Simulation summary

Al3 Nb1 (space group I4/mmm) by DFT-r2SCAN => average volume per atom 15.7 Å³/atom
In2Ga4As5Sb (space group P3m1) by DFT-r2SCAN => average volume per atom 25.7 Å³/atom
F4 Mg1 Zn1 (space group Cmmm) by DFT (LDA) => average volume per atom 10.8 Å³/atom
BaPbTi2O6 (space group Pmm2) by DFT-PBE => average volume per atom 14.0 Å³/atom